DFT results

HISS gives a sheet of InGaSeTe [P3m1] (1 layer) a theoretical smallest direct gap of 1.465 eV.
GW (G0W0 from PBE) predicts that a 2D form of NbSe2Cl2 [#2] (1-layer-thick film) has a theoretical smallest direct gap of 2.735 eV.